Simulation summary

* CaAg3O4 (Pm-3n): r²SCAN calculated band gap Eg 0.00 eV